DFT results

1. B<sub>2</sub>CoFe in Pmc2<sub>1</sub>, +1.6% uniaxial strain along [001]: GGA-PBE average DOS within approximately ±0.2 eV of the Fermi level 0.541 states/eV per atom, spin polarisation near the Fermi level -59.61 %, largest local spin magnetic moment μ<sub>spin</sub> 1.180 Bohr magnetons, E<sub>strain</sub> 1.410 meV/atom, uniaxial stress σ (positive in tension) 3.791 GPa
2. Co<sub>2</sub>Mn<sub>2</sub>N in Cmmm, +1.5% uniaxial strain along [100]: r²SCAN average DOS within approximately ±0.2 eV of the Fermi level 0.663 states/eV per atom, spin polarisation near the Fermi level -27.63 %, largest local spin magnetic moment μ<sub>spin</sub> 3.014 Bohr magnetons
3. CN<sub>2</sub>Ti<sub>3</sub> in P-3m1, +0.5% biaxial strain in the (0001) plane: GGA-PBE average DOS within approximately ±0.2 eV of the Fermi level 0.397 states/eV per atom, E<sub>strain</sub> 0.823 meV/atom, average in-plane stress (tensile positive) 2.820 GPa
4. beta-P<sub>2</sub>W, +2.4% uniaxial strain along [100], other dimensions held: GGA-PBE average DOS within approximately ±0.2 eV of the Fermi level 0.189 states/eV per atom
5. Cu<sub>3</sub>In in Pm-3m: WC average DOS within approximately ±0.2 eV of the Fermi level 0.297 states/eV per atom, average Fermi velocity 11.48 10⁵ m/s
6. MoN<sub>2</sub>Zr in R-3m: MS2 average DOS within approximately ±0.2 eV of the Fermi level 0.538 states/eV per atom, average Fermi velocity 4.680 10⁵ m/s
7. SnGe in I-4m2, +3.6% uniaxial strain along [110], other dimensions held: SCAN average DOS within approximately ±0.2 eV of the Fermi level 0.468 states/eV per atom, average Fermi velocity 12.37 10⁵ m/s
8. CoIrNiSi<sub>6</sub> in I4mm, +1.5% biaxial strain in the (001) plane: r²SCAN average DOS within approximately ±0.2 eV of the Fermi level 0.288 states/eV per atom
9. Ge<sub>2</sub>Th in I4<sub>1</sub>/amd, -2.25% biaxial strain in the (001) plane: r²SCAN average DOS within approximately ±0.2 eV of the Fermi level 0.379 states/eV per atom, E<sub>strain</sub> 9.222 meV/atom, average in-plane stress (tensile positive) -3.174 GPa
10. Si<sub>4</sub>TaTi<sub>3</sub> in Pmmm, +3% uniaxial strain along [100]: GGA-PBEsol average DOS within approximately ±0.2 eV of the Fermi level 0.609 states/eV per atom, E<sub>strain</sub> 5.858 meV/atom, uniaxial stress σ (positive in tension) 4.315 GPa
11. CoNiRuTi in F-43m: LDA (VWN) average DOS within approximately ±0.2 eV of the Fermi level 0.967 states/eV per atom, average Fermi velocity 1.539 10⁵ m/s, spin polarisation near the Fermi level -50.24 %, largest local spin magnetic moment μ<sub>spin</sub> 1.732 Bohr magnetons
12. FeRuTa<sub>2</sub> in P4/mmm, on the lattice of V2RuFe: GGA-PBE average DOS within approximately ±0.2 eV of the Fermi level 0.702 states/eV per atom, average Fermi velocity 4.145 10⁵ m/s, spin polarisation near the Fermi level 41.68 %, largest local spin magnetic moment μ<sub>spin</sub> 1.179 Bohr magnetons
13. BHg<sub>2</sub> in P4<sub>2</sub>/mnm: PBE+D3(BJ) average DOS within approximately ±0.2 eV of the Fermi level 0.339 states/eV per atom
14. NbSe<sub>2</sub>SnTe<sub>2</sub> in P-6m2, at 3 GPa: DFT-LDA average DOS within approximately ±0.2 eV of the Fermi level 0.498 states/eV per atom
15. LiPtSi in F-43m, +1% biaxial strain in the (001) plane: GGA-PBEsol average DOS within approximately ±0.2 eV of the Fermi level 0.437 states/eV per atom, average Fermi velocity 8.320 10⁵ m/s, E<sub>strain</sub> 0.735 meV/atom, average in-plane stress (tensile positive) 0.992 GPa
16. Co<sub>2</sub>OS in P-6m2: r²SCAN (remark: doubtful) average DOS within approximately ±0.2 eV of the Fermi level 0.473 states/eV per atom
17. HfTaCSi in R3m: GGA-PBE average DOS within approximately ±0.2 eV of the Fermi level 0.615 states/eV per atom, average Fermi velocity 4.187 10⁵ m/s
18. AgAu<sub>2</sub>Sn in P-6m2, +1.6% biaxial strain in the (0001) plane: r²SCAN average DOS within approximately ±0.2 eV of the Fermi level 0.489 states/eV per atom, average Fermi velocity 7.846 10⁵ m/s, E<sub>strain</sub> 2.964 meV/atom, average in-plane stress (tensile positive) 1.122 GPa
19. Al<sub>3</sub>Co in Pm-3m, -1.5% uniaxial strain along [111]: GGA-PBE average DOS within approximately ±0.2 eV of the Fermi level 0.367 states/eV per atom, E<sub>strain</sub> 1.841 meV/atom, uniaxial stress σ (positive in tension) -2.923 GPa
20. Al<sub>2</sub>C<sub>2</sub>Nb<sub>3</sub>Ti in P3m1, +2.4% biaxial strain in the (0001) plane: GGA-PBE average DOS within approximately ±0.2 eV of the Fermi level 0.440 states/eV per atom
21. ordered PtSi<sub>0.5</sub>Ge<sub>0.5</sub> in Pmc2<sub>1</sub>, on the lattice of Ni2SiGe: GGA-PBE average DOS within approximately ±0.2 eV of the Fermi level 0.194 states/eV per atom
22. Au<sub>4</sub>BrN in I-4m2, on the lattice of Au4NCl: r²SCAN average DOS within approximately ±0.2 eV of the Fermi level 0.147 states/eV per atom
23. Ba3Al2Sn2 in Immm, +2.4% biaxial strain in the (001) plane, other dimensions held: GGA-PBEsol average DOS within approximately ±0.2 eV of the Fermi level 0.381 states/eV per atom, E<sub>strain</sub> 9.465 meV/atom, average in-plane stress (tensile positive) 1.811 GPa
24. GeIn<sub>2</sub>S<sub>2</sub>Te<sub>2</sub> in I-4m2: GGA-PBEsol average DOS within approximately ±0.2 eV of the Fermi level 0.261 states/eV per atom
25. C<sub>5</sub>Nb<sub>4</sub>V in R-3m, +2% biaxial strain in the (11-20) plane: GGA-PBEsol average DOS within approximately ±0.2 eV of the Fermi level 0.431 states/eV per atom, E<sub>strain</sub> 16.16 meV/atom, average in-plane stress (tensile positive) 11.97 GPa
26. N<sub>4</sub>NbTi<sub>2</sub>V in Pmmm: MS2 average DOS within approximately ±0.2 eV of the Fermi level 0.552 states/eV per atom
27. CoRh in P3m1: r²SCAN average DOS within approximately ±0.2 eV of the Fermi level 1.106 states/eV per atom, average Fermi velocity 3.308 10⁵ m/s, spin polarisation near the Fermi level -21.08 %, largest local spin magnetic moment μ<sub>spin</sub> 2.040 Bohr magnetons
28. Ni2Cu3Al3 in P4mm, at 5 GPa: BLYP average DOS within approximately ±0.2 eV of the Fermi level 0.379 states/eV per atom
29. C<sub>2</sub>Ge<sub>2</sub>Si<sub>3</sub>Sn in P3m1: GFN1-xTB (tight binding) average DOS within approximately ±0.2 eV of the Fermi level 0.271 states/eV per atom
30. rock-salt NZr: r²SCAN average DOS within approximately ±0.2 eV of the Fermi level 0.326 states/eV per atom, average Fermi velocity 10.41 10⁵ m/s
31. CGe<sub>3</sub> in Cm: r²SCAN+rVV10 average DOS within approximately ±0.2 eV of the Fermi level 0.083 states/eV per atom
32. HfS2 in P-3m1, on the lattice of PtS2: DFT-LDA average DOS within approximately ±0.2 eV of the Fermi level 0.106 states/eV per atom